Computed values

| Formula | Symmetry | System | Method | Remark | Result | lab value |
|---|---|---|---|---|---|---|
| perovskite LaNiO₃ | R-3c | point defect Y(La), sublattice concentration 1/8 | HSEsol | - | total spin moment ms of the cell 8 μB; maximum site-projected spin moment 1.210 μB | - |
| orthorhombic ordered Hg₀.₅Zn₀.₅S(010) surface | Pna2₁ | 11.9 Å slab | DFT (PBEsol) | - | EA 4.50 eV | - |
| K4Ag2SbBi | Amm2 | neutral K vacancy (site 2 of 2), 32-atom cell, from the pure elements | MS1 | doubtful: it includes the strain energy of another functional's geometry | defect formation enthalpy ΔHf 1.61 eV | - |
| monoclinic ordered PbS₀.₆Se₀.₄ | C2/m | point defect N(S) (site 1 of 2), sublattice concentration 1/9 | HSE06 hybrid DFT | - | substitution energy E_sub 4.29 eV | - |
| trigonal Ni₂Ag₂Cu₂Al₉ | P3m1 | neutral point defect V(Ni) (site 2 of 2), supercell size: 45 atoms | r2SCAN meta-GGA | - | average DOS within approximately ±0.4 eV of the Fermi level 0.226 states/eV per atom | - |
| ZrCuAl2 | P4/mmm | Ga substituting for Al, 1 in 16 | r2SCAN+D3(BJ)-ATM | - | substitution energy E_sub -0.10 eV | - |
| TaPt6Ga | P4/mmm | neutral Ta vacancy, 32-atom cell | r2SCAN+SOC | - | average DOS within approximately ±0.4 eV of the Fermi level 0.514 states/eV per atom | - |
| rhombohedral Al₈C₃N₄ | R-3m | point defect Br(C) (4-fold site), sublattice concentration 1/9 | DFT (PBEsol) | - | substitution energy E_sub 2.69 eV | - |
| orthorhombic gallium (Ga) | Cmcm | (010) surface plane, 4.0 Å slab | r2SCAN meta-GGA | - | mean distance to the closest neighbouring atom 2.787 Å; distance between the top and bottom atomic planes of the slab 2.042 Å; minimum atomic pair distance r_min 2.787 Å | - |
| hexagonal Ru₄Rh₃ | P6₃/m | neutral point defect V(Rh), supercell size: 28 atoms | DFT (PBEsol) | - | average DOS within approximately ±0.4 eV of the Fermi level 1.024 states/eV per atom | - |
| monoclinic cadmium sulphide (CdS) | Cm | - | HSE06 hybrid DFT | - | theoretical E_gap 2.17 eV | CdS (phase not stated): band gap = 2.42 eV (direct, bulk) |
| CsCl-type CaPd(110) surface | - | 14.7 Å slab | r2SCAN-L | - | electron work function 3.07 eV | - |
| SrCa2LaIr | P4/mmm | Sc substituting for Sr, 16.7% Sc | DFT (PBEsol) | - | average DOS within approximately ±0.4 eV of the Fermi level 0.810 states/eV per atom | - |
| tetragonal KAuTe₂ | P4/mbm | - | HSE06 hybrid DFT | - | volume 34.8 Å³ per atom | - |
| monoclinic Mn₃Pd₇(100) surface | C2/m | 13.6 Å slab | HSE06 hybrid DFT | not the ground state | net spin moment 1.48 μ_B/atom | - |
| Ba2ZnS3 | Pnma | neutral Ba vacancy (10-fold site), 48-atom cell | r2SCAN meta-GGA | doubtful: the moment doesn't fit the electron count, so bands are partly filled on this k-mesh | total spin moment ms of the cell 1.81 μB; maximum site-projected spin moment 0.142 μB | - |
| orthorhombic osmium ditelluride (OsTe₂) | Pnnm | (010) surface plane, 12.8 Å slab | MACE-MPA-0 (machine-learned potential) | - | surface energy per unit area 0.77 J/m² | - |
| diamond-cubic Ge | Fd-3m | Zn substituting for Ge, 1 in 54 | r2SCAN meta-GGA | - | average DOS within approximately ±0.4 eV of the Fermi level 0.097 states/eV per atom | - |
| rhombohedral VTlF₂(11-20) surface | R-3m | 4.9 Å slab | DFT (PBEsol) | - | average DOS within approximately ±0.2 eV of the Fermi level 0.728 states/eV per atom; degree of spin polarisation around EF 56.49 %; maximum site-projected spin moment 2.302 μB | - |
| Cd2HgO3 | R-3m | (11-20) surface, 5.1 Å film | HISS+SOC | - | theoretical E_gap 2.60 eV | - |
| Ta2MoO6 | P42/mnm | - | DFT (PBEsol) | - | K0 257 GPa | - |
| tetragonal Rb₂ZrBr₆ | I4/m | point defect Cs(Rb), sublattice concentration 1/8 | GW (G0W0 from r2SCAN) | - | theoretical largest Eg near the Fermi energy 5.057 eV; theoretical energy gap between occupied and unoccupied states 5.057 eV | - |
| ordered Hf₀.₆Zr₀.₄S₀.₈Se₁.₂ | - | point defect Sb(Hf) (next to 6 Se) in a sheet, sublattice concentration 1/6 | HSE06 hybrid DFT | doubtful | electron work function 6.09 eV | - |
| tetragonal MnPt₈ | I4/mmm | - | DFT (PBEsol) | - | volume 14.8 Å³ per atom | - |
| LiAlP₂S₆ | - | point defect Se(P) in a sheet, sublattice concentration 1/8 | r2SCAN meta-GGA | - | total spin moment ms of the cell 1 μB; maximum site-projected spin moment 0.334 μB | - |
| Heusler ScCu₂Ga | Fm-3m | point defect W(Sc), sublattice concentration 1/8 | r2SCAN+D3(BJ) | - | substitution energy E_sub 2.77 eV | - |
| rhombohedral Y₂LuAlO₆ | R-3 | point defect Hf(Y), sublattice concentration 1/8 | r2SCAN meta-GGA | - | theoretical largest Eg near the Fermi energy 3.248 eV; theoretical energy gap between occupied and unoccupied states 1.333 eV | - |
| hexagonal LaRhIn | P-62m | - | r2SCAN meta-GGA | - | formation energy -0.81 eV/atom | - |
| LaYCu4Si4 | Cmmm | - | MACE-MPA-0 (machine-learned potential) | - | formation energy -0.59 eV/atom | - |
| monoclinic AgBi₂O₃F(010) surface | P2₁/m | 8.9 Å slab | DFT (PBEsol) | - | EA 3.22 eV | - |
| triclinic CsP₂H₃O₆ | P-1 | - | DFT (PBEsol) | - | a 7.441 Å; b lattice parameter 7.569 Å; length of lattice vector c 7.889 Å | - |
| Sc3RuRh2Ga3 | P-62m | neutral Ga-on-Rh antisite, 27-atom cell, from the pure elements | HSE06 hybrid DFT | doubtful: it includes the strain energy of another functional's geometry | defect formation enthalpy ΔHf 0.77 eV | - |